First-principles data

When intermetallic WTa (space group Cmmm) is calculated with DFT-PBE, the calculated band gap is 0.00 eV.